Computed values

Crystal, System, Method, ¹¹B nuclear quadrupole coupling eQV_zz/h [MHz], ∫(ρ↑ − ρ↓) dV over the atom's Voronoi cell [electrons], Site-projected net spin of p character (PAW sphere) [electrons]
c-boron nitride, "substitutional Ni on the B site, charge 0, spin 3/2, about Td symmetry, nucleus: B with 4 N at 1.55 to 1.56 Å, 5.12 Å from the atom with the most spin, mean of 12 alike", HSE06, 0.09, 0.001, 0.001